Crystal; Space group; Functional; Vibrational free energy at 300 K by SCPH in a potential corrected to r2SCAN+U [meV per atom]; Volume at 300 K by SCPH in a potential corrected to r2SCAN+U [Å³ per atom]; Anharmonicity σ at 300 K by SCPH in a potential corrected to r2SCAN+U
Mn2FeO3; C2/m; self-consistent phonons (a learned potential corrected by r2SCAN+U, on DFT's structure as the potential relaxed it when warm); 19.2; 10.88; 0.29